Calculated properties

Li7TaO6 (P1) by r²SCAN → crystallographic density D_x 4.33 g/cm³, decomposition energy (negative if stable) 15 meV/atom, cohesive energy per atom 4.97 eV/atom
MnCo5Al4 (R-3m) by r²SCAN → crystallographic density D_x 6.66 g/cm³, decomposition energy (negative if stable) 12 meV/atom, cohesive energy per atom 4.58 eV/atom, electronic DOS g(E_F) 0.46 per eV per atom
α-Rh2As by r²SCAN → crystallographic density D_x 10.11 g/cm³, decomposition energy (negative if stable) -120 meV/atom, cohesive energy per atom 5.10 eV/atom, electronic DOS g(E_F) 0.34 per eV per atom
rhombohedral germanium(II) selenide by r2SCAN+rVV10 → crystallographic density D_x 5.49 g/cm³, decomposition energy (negative if stable) 54 meV/atom, cohesive energy per atom 3.57 eV/atom [experiment: GeSe (Pnma): cohesive energy = 642 kJ/mol, or 3.33 eV per atom (heats of formation); GeSe (orthorhombic, Pnma): density = 5.6 g/cm³ (298 K)]
RaSbO2Cl (Cmcm) by r2SCAN+rVV10 → crystallographic density D_x 6.30 g/cm³, decomposition energy (negative if stable) -56 meV/atom, cohesive energy per atom 4.63 eV/atom
Sm2O2Se (P-3m1) by r²SCAN → crystallographic density D_x 7.34 g/cm³, decomposition energy (negative if stable) -115 meV/atom
TaFe2 (P63/mmc) by r²SCAN → crystallographic density D_x 12.00 g/cm³, decomposition energy (negative if stable) -9 meV/atom, cohesive energy per atom 5.85 eV/atom, electronic DOS g(E_F) 0.84 per eV per atom
Sc3Al (P63/mmc) by r²SCAN → crystallographic density D_x 3.08 g/cm³, decomposition energy (negative if stable) -13 meV/atom, cohesive energy per atom 4.21 eV/atom, electronic DOS g(E_F) 0.84 per eV per atom
Zr3Te2 (I4/mmm) by r²SCAN → crystallographic density D_x 6.61 g/cm³, decomposition energy (negative if stable) 29 meV/atom, cohesive energy per atom 5.17 eV/atom, electronic DOS g(E_F) 0.37 per eV per atom
RbMnVO4 (P63) by r2SCAN+rVV10 → crystallographic density D_x 3.56 g/cm³, decomposition energy (negative if stable) 0 meV/atom, cohesive energy per atom 5.37 eV/atom
Na3Au3As2 (R-3m) by r2SCAN+rVV10 → crystallographic density D_x 7.50 g/cm³, cohesive energy per atom 3.03 eV/atom, electronic DOS g(E_F) 0.016 per eV per atom
HfTi2MnCo8 (R3m) by r²SCAN → crystallographic density D_x 8.76 g/cm³, decomposition energy (negative if stable) 41 meV/atom, cohesive energy per atom 4.97 eV/atom, electronic DOS g(E_F) 0.79 per eV per atom